According to r²SCAN+rVV10, Hg3Te2Se in #44 has a shear modulus G of 13 GPa and a Young's modulus E of 36 GPa. According to r²SCAN+rVV10, monoclinic HfMo2O8 in #15 has a shear modulus G of 51 GPa and a Young's modulus E of 132 GPa. At the PBEsol level, Sr2CuGeSi2 in #69 shows a shear modulus G of 49 GPa and a Young's modulus E of 118 GPa. At the r2SCAN level, Ag8Cd16Al7HfO32 in #121 shows a shear modulus G of 20 GPa and a Young's modulus E of 56 GPa. At the r2SCAN level, CaZrSb in #129 shows a shear modulus G of 38 GPa and a Young's modulus E of 96 GPa. At the r²SCAN+rVV10 level, Ge3As2Te6 in #166 shows a shear modulus G of 30 GPa and a Young's modulus E of 72 GPa. According to r2SCAN, Zr36Ge17SbN18 in #187 has a shear modulus G of 78 GPa and a Young's modulus E of 202 GPa. According to r2SCAN, ZnAlAsSe in Pmm2 has a shear modulus G of 36 GPa and a Young's modulus E of 92 GPa.